Compound, Space group, Case, Theory, Result, observed
TiAlO3, Pnma, -, WC, net magnetic moment μ 0.20 μB/atom, -
CsCuSe, P6₃/mmc, -, BEEF-vdW, cell volume per atom 30.3 Å^3/atom, -
epsilon-indium sulphide, -, "ε_[112̄0] = -1%, uniaxial", HSE, calculated bandgap energy 1.50 eV, "unstrained In2S3 (β, I41/amd): band gap 2.1 eV (indirect)"
Zr₄Ag₃Pt₅Sn₄, P4̄3m, -, r²SCAN, cell volume per atom 18.7 Å^3/atom, -